r2SCAN+rVV10//rev-vdW-DF2 gives Mo((CH3)3CN)2(N(CH3)2)2* dissociating to Mo((CH3)3CN)(N(CH3)2)2* + (CH3)3CN* on Mo(321) with θ(Al) = 5.4 nm⁻² (surface cell area 1.67 nm²) (remark: the same calculation in rev-vdW-DF2 missed its lab check on clean surfaces' barriers; the clean surface's value is doubtful) a transition-state destabilisation relative to the clean surface, both energies referenced to the gas (positive = less stable) of 2.07 eV.